layered hexagonal (held flat) AlN with Li on 12.5% of the cation sites and Hf on 25% of the cation sites, stress-free, one quasi-random Al30Hf12Li6N48 cell
functional: r²SCAN+rVV10
remark: not checked against measurements
energy relative to the wurtzite phase: 32.7 meV per formula unit

B3-type GaN with cation-site occupancies of 12.5% Be and 12.5% Hf, unstressed, disorder represented by a single Ga₃₆Be₆Hf₆N₄₈ quasirandom cell
functional: r²SCAN+rVV10
remark: not checked against measurements
energy relative to the wurtzite phase: 5.5 meV per formula unit

B3-type AlN with cation-site occupancies of 2.08% Li and 4.17% Hf, unstressed, disorder represented by a single Al₄₅Hf₂LiN₄₈ quasirandom cell
functional: HSE06 on r²SCAN+rVV10 geometries
remark: not checked against measurements
energy relative to the wurtzite phase: 67.0 meV per formula unit

Al₀.₇₅Sc₀.₂₅N with dual cation substitution by Mg (2.08%) and Si (2.08%) in the layered-hexagonal (h-BN-type) phase, layers held planar, unstressed, disorder represented by a single Al₃₄Sc₁₂SiMgN₄₈ quasirandom cell
functional: DFT-LDA
remark: not checked against measurements
energy relative to the wurtzite phase: 67.6 meV per formula unit

B3-type AlN with cation-site occupancies of 12.5% In and 12.5% Y, unstressed, disorder represented by a single Al₃₆In₆Y₆N₄₈ quasirandom cell
functional: r²SCAN+rVV10
remark: not checked against measurements
energy relative to the wurtzite phase: 58.3 meV per formula unit

B3-type GaN with cation-site occupancies of 25% Be and 25% Si, unstressed, disorder represented by a single Ga₂₄Be₁₂Si₁₂N₄₈ quasirandom cell
functional: r²SCAN
remark: not checked against measurements
energy relative to the wurtzite phase: -14.7 meV per formula unit

layered hexagonal (held flat) AlN with Sr on 8.33% of the cation sites and Ti on 8.33% of the cation sites, stress-free, one quasi-random Al40Sr4Ti4N48 cell
functional: HSE06 on r²SCAN+rVV10 geometries
remark: not checked against measurements
energy relative to the wurtzite phase: 258.7 meV per formula unit

layered hexagonal (held flat) AlN with Mg on 25% of the cation sites and Zr on 25% of the cation sites, with the dopants confined to every second basal plane, fully relaxed Al₂₄Mg₁₂Zr₁₂N₄₈ supercell
functional: DFT-LDA
remark: not checked against measurements
energy relative to the wurtzite phase: 36.4 meV per formula unit